Computed values

[RPBE on rescaled r2SCAN geometries] an extra C atom in amorphous Ta4N, in one cell, at the highest saddle of the easiest endless path, with nearby atoms Ta 2.03, Ta 2.04, Ta 2.25, Ta 2.26, Ta 2.28 Å away, without zero-point energy (remark: not checked against measurements; the glass itself settled at a site, which makes this unsure; for H in metallic glasses such barriers are mostly above the measured ones; a learned potential made the glass): diffusivity activation energy (E_a) = 2.21 eV
[PBEsol on rescaled r2SCAN geometries] added nitrogen atom in amorphous W2C, in one cell, at the highest saddle of the easiest endless path, with nearby atoms W 1.88, W 1.96, W 2.15, W 2.16 Å away, without zero-point energy (remark: not checked against measurements; a most stable site has a host atom moved to another place, and a lower one may have been missed; the chain of hops may not join up in DFT; for H in metallic glasses such barriers are mostly above the measured ones; a learned potential made the glass): diffusivity activation energy (E_a) = 2.11 eV
[RPBE on rescaled r2SCAN geometries] an extra F atom in amorphous W64B20N16, in one cell, at the highest saddle of the easiest endless path, with nearby atoms B 1.95, W 2.01, W 2.10 Å away, without zero-point energy (remark: not checked against measurements; a site's energy may be too low, if the glass itself settled; a most stable site has a host atom moved to another place, and a lower one may have been missed; one hop may have a higher saddle; for H in metallic glasses such barriers are mostly above the measured ones; a learned potential made the glass): diffusivity activation energy (E_a) = 3.66 eV